DFT results

water-solvated Si(GeH3)3-OH, before any attack on the bond shown by the dash
functional: B3LYP-D4/C-PCM
Si–O distance to the leaving group: 1.680 Å

third transition state in the aqueous cleavage of the Si-O bond of Si(OH)3-OSi(NH2)3 (a cluster model of silicon oxynitride) by water (helped by H3PO4), 3 further explicit waters, etchant at 1 mol/L, associative path; at this point: Si-O breaks
functional: B3LYP-D4/C-PCM
Si–O distance to the leaving group: 2.275 Å
imaginary frequency magnitude: 131 1/cm

fourth transition state in the aqueous cleavage of the Si-O bond of SiF-O at a corner of the prism Si6O9, on the edge between its two triangles, whose other corners bear H (a cluster model of SiO2) by HF2⁻, 3 further explicit waters, etchant at 1 mol/L, associative path; at this point: Si-O breaks
functional: B3LYP-D4/C-PCM
Si–O distance to the leaving group: 3.028 Å
imaginary frequency magnitude: 44 1/cm

third stable intermediate on the aqueous OH⁻ pathway for Si-O bond breaking in SiF3-OSi(OH)3 as a cluster model of SiO2, 6 further explicit waters, etchant at 1 mol/L, associative path; at this point: adduct
functional: B3LYP-D4/C-PCM
Si–O distance to the leaving group: 1.706 Å

gas-phase protolysis Si(CH3)3(N(CH3)2) + CH3C(O)OH → Si(CH3)2(N(CH3)2)(OC(CH3)(O)) + CH4
functional: ωB97X-D3(BJ)
distance between the newly bonded Si and O atoms in the first product: 1.72 Å
Mayer bond order (MBO) of the newly formed Si–O bond in the first product: 1.01
q_Si (Hirshfeld, product 1): 0.46 e
newly formed H–C bond distance in product 2: 1.10 Å
H–C Mayer bond order in the second product (new bond): 1.00

second transition state in the aqueous cleavage of the Si-O bond of Si(OH)3-OSi(NH2)3 (a cluster model of silicon oxynitride) by OH⁻, 3 further explicit waters, etchant at 1 mol/L, associative path; at this point: Si-O breaks
functional: B3LYP-D4/C-PCM
Si–O distance to the leaving group: 2.253 Å
imaginary frequency magnitude: 178 1/cm

first transition state in the aqueous cleavage of the Si-O bond of Si(OSiH3)3-OH (a cluster model of SiO2) by water (helped by ethylenediamine), 3 further explicit waters, etchant at 1 mol/L, associative path; at this point: Si-O forms and H transfer
functional: B3LYP-D4/C-PCM
Si–O distance to the leaving group: 1.632 Å
imaginary frequency magnitude: 111 1/cm
Si-O distance (forming bond): 2.247 Å
forming bond–leaving group bond angle: 86 deg

second transition state in the aqueous cleavage of the Si-O bond of Si(OSiH3)2F-OSiH3 (a cluster model of SiO2) by acetic acid, 3 further explicit waters, etchant at 1 mol/L, associative path; at this point: Si-O breaks and H transfer
functional: B3LYP-D4/C-PCM
Si–O distance to the leaving group: 2.325 Å
imaginary frequency magnitude: 127 1/cm

fourth transition state in the aqueous cleavage of the Si-O bond of Si(NH2)(OH)2-OSiH3 (a cluster model of silicon oxynitride) by HO2⁻ (keeping its O-O bond), 3 further explicit waters, etchant at 1 mol/L, associative path; at this point: Si-O breaks
functional: B3LYP-D4/C-PCM
Si–O distance to the leaving group: 2.517 Å
imaginary frequency magnitude: 115 1/cm

first transition state in the aqueous cleavage of the Si-O bond of Si(OH)2F-OH by H2PO4⁻, 3 further explicit waters, etchant at 1 mol/L, associative path; at this point: Si-O forms
functional: B3LYP-D4/C-PCM
Si–O distance to the leaving group: 1.660 Å
imaginary frequency magnitude: 134 1/cm
Si-O distance (forming bond): 2.321 Å
forming bond–leaving group bond angle: 81 deg

gas-phase ligand-exchange TS for Hf(CH3O)4 + SiH2Cl2 → Hf(CH3O)3Cl + SiH2ClOCH3, singlet path, step 2 of 2
functional: ωB97X-D3(BJ)
r(Si–O) for the bond made in the reaction: 1.81 Å
bond order (Mayer) of the Si–O bond formed on going from reactants to products: 0.69

the third transition state in the aqueous cleavage of the Si-O bond of Si(OSiH3)F2-OSiH3 (a cluster model of SiO2) by F⁻, 2 further explicit waters, etchant at 1 mol/L, associative path; at this point: 2 H transfers
functional: B3LYP-D4/C-PCM
Si–O distance to the leaving group: 1.846 Å
imaginary frequency magnitude: 673 1/cm

the intermediate in the aqueous cleavage of the Si-O bond of Si(C(CH3)3)(CH3)2-OSiH3 (a cluster model of a silylated oxide or low-k film) by OH⁻, 3 further explicit waters, etchant at 1 mol/L, associative path; at this point: adduct
functional: B3LYP-D4/C-PCM
Si–O distance to the leaving group: 1.842 Å

first transition state in the aqueous cleavage of the Si-O bond of SiH(SiH3)2-OH (a cluster model of silicon) by water, 3 further explicit waters, in pure water, associative path; at this point: Si-O forms and 2 H transfers
functional: B3LYP-D4/C-PCM
Si–O distance to the leaving group: 1.735 Å
imaginary frequency magnitude: 682 1/cm
Si-O distance (forming bond): 1.849 Å
forming bond–leaving group bond angle: 85 deg

TS1 (Si(OH)F2-OSiH3 + H3PO4, Si–O cleavage, SiO2 cluster model, aq.), 4 further explicit waters, etchant at 1 mol/L, associative path; at this point: Si-O forms
functional: B3LYP-D4/C-PCM
Si–O distance to the leaving group: 1.606 Å
imaginary frequency magnitude: 142 1/cm
Si-O distance (forming bond): 2.277 Å
forming bond–leaving group bond angle: 84 deg

the first transition state in the aqueous cleavage of the Si-O bond of Si(OH)3-OC2H5 (a cluster model of deposited SiO2) by OH⁻, 3 further explicit waters, etchant at 1 mol/L, associative path; at this point: Si-O forms
functional: B3LYP-D4/C-PCM
Si–O distance to the leaving group: 1.673 Å
imaginary frequency magnitude: 183 1/cm
Si-O distance (forming bond): 2.373 Å
forming bond–leaving group bond angle: 175 deg